{"formula": "CaPdGe3", "sg": "P2/m", "xc": "DFT (r2SCAN)", "plasma frequency [eV]": 4.27, "root mean square (RMS) electron velocity on the Fermi surface [×10⁵ m/s]": 7.08, "resistivity–mean free path product (ρλ) [×10⁻¹⁶ Ω m²]": 20.3, "lowest free-carrier plasma energy [eV]": 2.44, "maximum plasma frequency [eV]": 5.16, "resistivity–mean free path product along the best axis [×10⁻¹⁶ Ω m²]": 15.1}